When a Ga atom (with a share of the trapped electrons; neighbours O at 1.86, 1.87 and 1.88 Å; nearest metal Zn at 2.54 Å; 1.76 Å from the defect) at an O vacancy (charge 0; the missing O was bonded to 2 Ga and 1 Zn; nearest metals Zn at 1.6 Å, Ga at 1.8 Å, Ga at 1.8 Å, Zn at 3.2 Å and In at 3.4 Å) in a-InGaZnO4 model prepared by cooling at 270 K/ps is calculated with HSE06 on r2SCAN geometries (remark: such values missed their lab check; a learned potential made the glass), the ⁷¹Ga quadrupole coupling constant (C_Q) is -15.8 MHz and the quadrupole asymmetry parameter η is 0.66.
We ran DFT-r2SCAN on a Ga atom (bonded to 5 O at 1.81 to 2.03 Å) in amorphous-phase Ga2O3 (quenched sample no. 1, free of defects) (remark: such values missed their lab check; a learned potential made the glass; the sign means little, as η is near 1) and found that its ⁷¹Ga quadrupole coupling constant (C_Q) is -10.5 MHz and its quadrupole asymmetry parameter η is 0.90.